When LiBeSb (P6₃mc) is calculated with r²SCAN, the ΔEf is -0.3 eV/atom.
When LiTcNiSi (F4̄3m) is calculated with r²SCAN (remark: the magnetic order is undecided), the maximum on-site magnetic moment is 0.24 Bohr magnetons, the saturation magnetic polarisation Js is 0.09 T, the absolute DOS spin polarization at EF is 2 % and the E(lowest non-FM order) − E(FM) is 3.9 meV per magnetic atom.
When ScMgSn (I4/mmm) is calculated with r²SCAN, the line resistivity at 8 nm linewidth and 300 K (square cross-section, r2SCAN) is 40.8 uOhm cm.
We ran GGA-PBE on KBaHg₂ (Fm3̄m) and found that its ΔEf is -0.4 eV/atom.
We ran HSE on Hg₂SbF₇ (C2/m) and found that its calculated minimum direct band gap is 2.92 eV.
We ran a fit to the RPA's screening (on r²SCAN's bands) on rubidium dibromoiodide (RbIBr₂) (Pnma) and found that its range-separation parameter of the model dielectric function is 1.16 Å⁻¹.
We ran r²SCAN on Sr₄Pt₄GeP₃ (R3) and found that its density ρ is 8.02 g cm⁻³, its energy above the lowest-energy combination of other phases is 7 meV atom⁻¹, its cohesive energy of the solid is 4.85 eV/atom and its electronic DOS g(EF) is 0.63 per eV per atom.
We ran r²SCAN+rVV10 on Co₂AlSi₂ (P3̄m1) and found that its principal EFG component Vzz at Al is 4.17 10²¹ V/m², its Al quadrupolar asymmetry parameter ηQ is 0.00, its highest ²⁷Al NQR frequency is 4.44 MHz and its CQ(²⁷Al) is 14.79 MHz.
When Th₂Si(P₂O₇)₃ (P2₁) is calculated with r²SCAN, the ΔEf is -2.8 eV/atom.
We ran r²SCAN on MgIr₂Al (Pmma) and found that its calculated energy gap is 0.0 eV.
We ran HSE06+D3 on vacancy-ordered double perovskite cesium hexabromopalladate and found that its net spin moment is 0.0 Bohr magnetons per atom.
When Tl2BaSrF6 (P4mm) is calculated with HSE, the εs is 9.
We ran r²SCAN on Tl2PtAs2S6 (P-3) and found that its mh* along the heaviest direction is 1.94 m_e, its energy separation to the next band at the valence band maximum is 0.43 eV, its minimum interband spacing to the next-higher band over near-edge electron states is 0.55 eV, its minimum energy spacing between the highest and second-highest valence bands near the band edge is 0.39 eV and its mean in-plane me* (r²SCAN) is 0.66 m_e.
We ran GGA-PBE on CaIrGa (Pnma) (wavelength: 633, thickness: 10) and found that its lowest of the three principal plasma energies is 3.32 eV, its optical reflectance for 633 nm light is 63 %, its Q_LSP (−ε′/ε″) at 633 nm is 0.18, its CIE 1976 lightness (L*) is 83, its colour coordinate a* is 0.00 and its CIE 1976 colour parameter b* is 5.
We ran HSE on RbAgAu2Te2 (C2/m) and found that its calculated energy gap is 1.6 eV.
When LiAg₇ (Fm3̄m) is calculated with r²SCAN, the density ρ is 9.28 g cm⁻³, the energy above the lowest-energy combination of other phases is 8 meV atom⁻¹, the cohesive energy of the solid is 2.76 eV/atom and the electronic DOS g(EF) is 0.24 per eV per atom.
When Tl₃Cu₃Ta₂S₈ (C2) is calculated with r²SCAN, averaged at 300 K, the average effective mass of holes is 2.31 m_e.
We ran r²SCAN, of the electrons alone, at long wavelengths on cubic cesium lead tribromide and found that its optical birefringence is 0.000 and its refractive index is 2.069.
When Ir₅Zn₂SiB₂ (P4/mbm) is calculated with PBEsol, Reuss's bound at 300 K, the Reuss-averaged bulk modulus at 300 K (PBEsol) is 268.1 GPa.
When Li₂MgGa₂ (R3̄m) is calculated with r²SCAN, the average volume per atom is 16 Å^3/atom.
When LiBeAs (P4/nmm) is calculated with r²SCAN, the electronic contribution to the dielectric constant is 8.08, the lowest optical phonon frequency ω_opt(Γ) is 123 1/cm, the ω_max(Γ) with LO–TO splitting is 571 1/cm and the 1/ε∞ − 1/ε_0 is 0.0576.
We ran r²SCAN on ThMn₂Fe₃ (P6mm) and found that its ΔEf is 0.1 eV/atom.
We ran HSE on AlSn₂TaO₆ (R3) and found that its calculated energy gap is 3.5 eV.
We ran r²SCAN+rVV10 on Cs₂AgI₅ (Pmm2) and found that its net spin moment is 0.0 Bohr magnetons per atom.